DFT results

Compound & System & Method & Remark & Expansion (+) or contraction (−) of the 1–2 cation layer spacing relative to bulk (numbering starts at the face with the higher vacuum level) [%] & Expansion (+) or contraction (−) of the 2–3 cation layer spacing relative to bulk (numbering starts at the face with the higher vacuum level) [%] & Expansion (+) or contraction (−) of the 3–4 cation layer spacing relative to bulk (numbering starts at the face with the higher vacuum level) [%] \\
\hline
unsupported (100) nanosheet comprising 7 cationic layers of antipolar Pbca-ZrO$_{2}$ & clean slab, indexed to a 10.1 × 5.3 × 5.1 Å bulk cell & r²SCAN+rVV10 & this method missed its lab check & -1.9 & 12.0 & -0.3 \\